First-principles data

Calculations on NaBaLaI3Br3 (P-6) with r2SCAN+rVV10 yield a net magnetic moment of 0.0 μB per atom. When LiBaF3 (Pm-3m) is measured, the band gap is 9.8 eV. Calculations on cubic LiBaF₃ (Pm3̄m, cubic) with DD-r2SCANH with spin-orbit coupling yield a calculated band gap of 11.5 eV.